First-principles data

Compound	Symmetry	Case	Functional	Remark	Result
Al1 As3 Ga3 Sb1(010) surface	Cm, No. 8	6.1 Å slab	PBEsol	-	surface energy γ 0.7 J/m^2
Hf2 N2 O1	I4/mmm, No. 139	neutral interstitial nitrogen, relative to the pure elements, supercell of 25 atoms	MACE-MPA-0 (machine-learned potential)	-	energy of formation 1.8 eV
Mo1 W1	-	slab model of the (001) surface, approx. thickness: 13 Å, orientation: {110} (parent cubic basis), substitution: Ta for outermost Mo	PBEsol	-	nearest-neighbor distance averaged over all atoms 2.692 Å; vertical height h between the lowest and highest atoms 11.25 Å
Ta2NbWO8	P-1	-	LDA	-	average DOS within approximately ±0.4 eV of the Fermi level 0.425 states/eV per atom
fcc ruthenium(311) surface	-	13.5 Å slab	EAM (force field)	-	surface energy γ 3.0 J/m^2
Au7 Cu1	Fm$\bar{3}$m, No. 225	-	PBE	-	average DOS within approximately ±0.4 eV of the Fermi level 0.300 states/eV per atom
C2 Nb1 Ta1(11$\bar{2}$0) surface	R$\bar{3}$m, No. 166	4.7 Å slab	PET-MAD-S 1.6 (machine-learned potential)	-	surface energy γ 3.7 J/m^2
AuAlAsBr	Cc	Si substituting for Al, 1 in 8	PBE+D3	doubtful: it includes the strain energy of another functional's geometry	energy of substitution 2.0 eV